According to DFT-HSE06, scandium on the silicon site paired with scandium on the silicon site in 4H-carborundum [P63mc, #186] (4H polytype, charge -1, spin 1/2, on the quasi-cubic site of Si and the quasi-cubic site of Si, about C1 symmetry, nucleus: Sc with 4 C at 2.09 to 2.13 Å, part of the defect, 2.12 Å from the atom with the most spin) (remark: transition-metal guests' couplings missed their lab check) has an A(⁴⁵Sc) principal value of smallest magnitude of 5.00 MHz, a principal ⁴⁵Sc hyperfine coupling constant (second largest in magnitude) of 6.46 MHz, a scandium-45 principal hyperfine parameter of greatest magnitude of 49.1 MHz and a core spin-polarisation part of the isotropic HFCC of scandium-45 of -6.02 MHz.
At the DFT-r2SCAN level, an O atom (bonded to 1 In and 2 Ga; 3.27 Å from the defect) at an O vacancy (charge 0; the missing O was bonded to 1 Ga and 3 Zn; nearest metals Zn at 1.7 Å, Zn at 1.7 Å, Zn at 1.9 Å, Ga at 2.1 Å and Ga at 3.3 Å) in amorphous indium gallium zinc oxide with an atomic ratio of In:Ga:Zn = 1:3:6 (remark: such values missed their lab check; a learned potential made the glass) shows a NQCC C_Q for ¹⁷O of 4.31 MHz and a η (EFG) of 0.74.
At the r2SCAN with a full core hole level, an O atom (neighbours Ga at 1.85 Å (which has 5 O), Ga at 1.94 Å (5 O), Ga at 1.97 Å (5 O)) in amorphous Ga-Zn oxide (Ga:Zn = 2:1) (defect-free, quenched sample 2, 1 eV broadening, energy scale calibrated to ZnO's measured peak) (remark: such values missed their lab check; a learned potential made the glass) shows a rising-edge energy at 0.25 Mb in the O K-edge absorption spectrum of 532.49 eV, an absorption-weighted mean photon energy ⟨E⟩ at the O K edge from 528 to 548 eV of 538.94 eV, a photon energy of the 1st of 3 absorption maxima at the oxygen K edge of 534.0 eV, an energy of the 2nd of 3 peaks in the O K-edge XANES of 539.4 eV and an O K-edge photoabsorption peak location (no. 3 of 3) of 542.6 eV.
At the r2SCAN+rVV10 level, the reaction O-WF5* + H2S → O-WF4(SH)* + HF (co-reactant's ligand exchange; following O-H* + WF6 → O-WF5* + HF; the grafted W is bonded to one O of the surface) on α-cristobalite SiO2(101) surface with 4.9 single silanol groups/nm² (simulation box cross-sectional area: 1.63 nm2) shows a final-state W–S bond length (new bond) of 2.38 Å and a final-state H–O bond length (new bond) of 0.97 Å.
At the DFT-r2SCAN level, cleavage on the (100) plane of Ti2N [P42/mnm] (anti-rutile-type structure, with a stepped cut in a cell of 3.02 × 9.87 Å) (remark: not checked against measurements; r2SCAN probably overstates the clean faces' magnetism) shows a Griffith work of fracture after relaxation (both fracture surfaces together, lowest-energy structure identified by r2SCAN) of 5.57 J/m2.
At the DFT-HSE06 level, C on Ga's site with added H near the interface of Al2O3 on GaN(0001) (1.3 Å deep in GaN, interface 1, Ga-face (0001) GaN/Al2O3) (remark: one site in one model; the passivant doesn't stay bonded at the defect; its depth differs with its charge; this method missed its lab check) shows an Et − Ev (+2/0), GaN of 1.78 eV.
At the r2SCAN+rVV10//rev-vdW-DF2 level, P(CH3)2(ads) → PCH3(ads) + CH3(ads) on η2-phase CuAl(001), Al/Cu-terminated, Miller indices referred to axes b < c < a (remark: the same calculation in rev-vdW-DF2 missed its lab check) shows an intrinsic activation energy of the surface step, from the adsorbed reactant of 1.88 eV.
At the TASK level, an O vacancy with added 2 H near the interface of SiO2 on Si0.75Ge0.25(110) strained to Si (0.3 angstroms inside the SiO2 (amorphous) from interface 1) (remark: one site in one model; shallow levels aren't counted) shows a thermodynamically stable charge state for all Fermi levels in the Si0.75Ge0.25 gap of 0.00 e.
According to DFT-r2SCAN, Al transport along the (11-21)/[1-100] symmetric tilt grain boundary in hexagonal close-packed Ru (remark: this method missed its lab check) has a diffusion activation energy along [1-100], including any defect formation of 3.19 eV, a diffusion activation energy along [11-2-6], including any defect formation of 3.19 eV, a change in diffusion activation energy from bulk to boundary (direction of lowest activation energy) of -1.56 eV and a Qgb,min − Q_bulk + E_seg of -2.14 eV.
According to r2SCAN ΔSCF on r2SCAN+rVV10 geometries, a C atom (bonded to 3 F and C; one of 2 alike) of intact adsorbed hexafluoroacetylacetone (enol) on adsorbate-free (100) surface of Si0.5Ge0.5 with p(2×2)-ordered tilted dimers (surface coverage 0.82 nm⁻²) (remark: not checked against measurements; one random arrangement of the alloy) has an initial-state part of the C 1s shift (relative to C bonded to 3 F and C in gaseous Hhfac, a mean over 2 such atoms) of -0.41 eV.
At the optB88-vdW//rev-vdW-DF2 level, SiCl3CH3(ads) → CH3(ads) + SiCl3(ads) on Mo/Si-terminated t-MoSi2(110) (remark: not checked against measurements) shows a reaction energy with each species adsorbed separately of 0.56 eV.
At the DFT-HSE06 level, silicon on the hafnium site paired with lanthanum on the zirconium site in ordered Hf0.5Zr0.5O2 [Pc, #7] (polar orthorhombic phase, Hf and Zr in alternate (001) planes, charge 0, spin 1/2, about C1 symmetry, nucleus: Hf with 7 O at 1.99 to 2.25 Å, 1.99 Å from the atom with the most spin) (remark: a lower, rearranged state exists; the isotropic part lacks core polarization) shows a Hf-177 isotropic HFCC of -23.4 MHz and a ¹⁷⁷Hf anisotropic hyperfine parameter b (A∥ = a + 2b) of -0.68 MHz.